C₃H₆N₂O [I4₁/a] by r2SCAN+rVV10 → m_e* 2.60 m0
C16H12CoN2O6 [P21/c] by r2SCAN+rVV10 shifted to the HSE06 gap → principal refractive index at 589 nm (axis inclined 24° to c) 1.51, RI at 589 nm (along b) 1.77, n (λ = 589 nm, E at 29° to a) 2.02
CrNiIr6 [P4/mmm] by DFT-r2SCAN → L* value 87, CIELAB a* 1, CIELAB b* -2, C*_ab 2
Pd₂Y [Cmcm] by DFT-r2SCAN → volume 18.8 Å3/atom